Simulation summary

Crystal & Symmetry & Method & Result \\
\hline
Al5Mn2Ti & No. 139 & r2SCAN + SOC & magnetic anisotropy constant K 0.24 MJ/m³; E_MAE 0.087 meV per magnetic atom; μ₀H_a 1.1 T; magnetic hardness parameter √(K/(μ₀M_s²)) 0.99; theoretical maximum energy product 61 kJ/m³ \\
MnH2Br6 & C2/c & r2SCAN + SOC & magnetic anisotropy constant K 0.67 MJ/m³; E_MAE 0.97 meV per magnetic atom \\
YMnIrSi2 & I-4m2 & r2SCAN + SOC & magnetic anisotropy constant K 1.30 MJ/m³; E_MAE 0.66 meV per magnetic atom \\
EuSbO2Cl & No. 63 & r2SCAN + SOC & magnetic anisotropy constant K 0.18 MJ/m³; E_MAE 0.10 meV per magnetic atom \\
MgCo2IrC & P4/mmm & r2SCAN + SOC & magnetic anisotropy constant K -2.22 MJ/m³; E_MAE -0.41 meV per magnetic atom \\
FeLaC & No. 69 & r2SCAN + SOC & magnetic anisotropy constant K 0.21 MJ/m³; E_MAE 0.067 meV per magnetic atom \\
ScCo5P2 & Immm & r2SCAN + SOC & magnetic anisotropy constant K 0.19 MJ/m³; E_MAE 0.022 meV per magnetic atom \\
CoSc2As & No. 38 & r2SCAN + SOC & magnetic anisotropy constant K 0.0052 MJ/m³; E_MAE 0.0023 meV per magnetic atom \\
AlFe2Hf2 & No. 65 & r2SCAN + SOC & magnetic anisotropy constant K 3.03 MJ/m³; E_MAE 0.78 meV per magnetic atom; μ₀H_a 17 T; magnetic hardness parameter √(K/(μ₀M_s²)) 4.27; theoretical maximum energy product 42 kJ/m³ \\
W3MnB4 & Pmm2 & r2SCAN + SOC & magnetic anisotropy constant K 1.33 MJ/m³; E_MAE 0.66 meV per magnetic atom; μ₀H_a 8.6 T \\
V4PdTe8 & No. 166 & r2SCAN + SOC & magnetic anisotropy constant K -1.47 MJ/m³; E_MAE -0.76 meV per magnetic atom \\
CoFe4Si & No. 123 & r2SCAN + SOC & magnetic anisotropy constant K -1.88 MJ/m³; E_MAE -0.16 meV per magnetic atom \\
Li5VCl8 & Cmmm & r2SCAN + SOC & magnetic anisotropy constant K 0.0008 MJ/m³; E_MAE 0.0013 meV per magnetic atom \\
Pd4Ni & No. 139 & r2SCAN + SOC & magnetic anisotropy constant K -0.60 MJ/m³; E_MAE -0.26 meV per magnetic atom \\
ZnRh2CoSc4 & No. 166 & r2SCAN + SOC & magnetic anisotropy constant K 0.0013 MJ/m³; E_MAE 0.0011 meV per magnetic atom \\
In5TiMg4 & No. 123 & r2SCAN + SOC & magnetic anisotropy constant K 0.056 MJ/m³; E_MAE 0.076 meV per magnetic atom \\
MoNbSnO6 & No. 102 & r2SCAN + SOC & magnetic anisotropy constant K -0.78 MJ/m³; E_MAE -0.53 meV per magnetic atom \\
CuPd8V2 & No. 12 & r2SCAN + SOC & magnetic anisotropy constant K 0.33 MJ/m³; E_MAE 0.16 meV per magnetic atom; μ₀H_a 3.2 T; magnetic hardness parameter √(K/(μ₀M_s²)) 2.46; theoretical maximum energy product 14 kJ/m³ \\
AlInCo2Fe2Ti2 & No. 115 & r2SCAN + SOC & magnetic anisotropy constant K 0.18 MJ/m³; E_MAE 0.030 meV per magnetic atom \\
Ga4Ru5Mn & No. 123 & r2SCAN + SOC & magnetic anisotropy constant K 0.60 MJ/m³; E_MAE 0.51 meV per magnetic atom \\
TaCrO4 & No. 13 & r2SCAN + SOC & magnetic anisotropy constant K 0.067 MJ/m³; E_MAE 0.027 meV per magnetic atom \\
Co9ZrLa2 & No. 166 & r2SCAN + SOC & magnetic anisotropy constant K 1.61 MJ/m³; E_MAE 0.20 meV per magnetic atom; μ₀H_a 5.4 T; magnetic hardness parameter √(K/(μ₀M_s²)) 1.90; theoretical maximum energy product 112 kJ/m³ \\
PtCo2 & No. 12 & r2SCAN + SOC & magnetic anisotropy constant K 3.16 MJ/m³; E_MAE 0.37 meV per magnetic atom; μ₀H_a 5.8 T; magnetic hardness parameter √(K/(μ₀M_s²)) 1.47; theoretical maximum energy product 367 kJ/m³ \\
Ni14TiSb & No. 123 & r2SCAN + SOC & magnetic anisotropy constant K 0.24 MJ/m³; E_MAE 0.022 meV per magnetic atom; μ₀H_a 1.4 T; magnetic hardness parameter √(K/(μ₀M_s²)) 1.27; theoretical maximum energy product 37 kJ/m³ \\